DFT results

Compound & Symmetry & System & Theory & Remark & Result \\
\hline
CuHg3S4 & Pmm2 & Ga(Hg) center (site 2 of 2), 8.33% Ga doping & GGA-PBEsol & doubtful: the average over energy may be far from the value at the Fermi level itself, and can even change the other way & density of states within about 0.4 eV of the Fermi level 0.314 states/eV per atom \\
Ti4CN3 & Cmmm & - & GGA-PBE & - & density of states within about 0.4 eV of the Fermi level 0.372 states/eV per atom \\
1T-TiSe2 & P-3m1 & at a (0001) biaxial strain of -3.6% & GFN1-xTB (tight binding) & doubtful: it relaxed to a cell whose proportions differ from the given one's by over 8% & density of states within about 0.4 eV of the Fermi level 0.709 states/eV per atom \\
CrSb2 & Pnnm & Se substituting for Sb, 1 in 16 & LDA & not the ground state & density of states within about 0.4 eV of the Fermi level 0.454 states/eV per atom; spin polarisation near the Fermi level -5.12 %; net spin moment of the cell 22.51 μB; largest spin moment on one atom 3.338 μB \\
Sn2SiGe7 & Cm & V(Ge)× center (site 7 of 7), supercell size: 30 atoms & LDA & - & density of states within about 0.4 eV of the Fermi level 0.240 states/eV per atom \\
PdCuP & P-62m & - & r²SCAN & - & density of states within about 0.4 eV of the Fermi level 0.386 states/eV per atom \\
YScFe4 & F-43m & neutral Y vacancy, 24-atom cell & r²SCAN & - & density of states within about 0.4 eV of the Fermi level 0.907 states/eV per atom; spin polarisation near the Fermi level -50.37 %; net spin moment of the cell 30.14 μB; largest spin moment on one atom 2.441 μB \\
ZrPtSe3Te & P3m1 & - & r2SCAN+D3(BJ) & - & density of states within about 0.4 eV of the Fermi level 0.190 states/eV per atom \\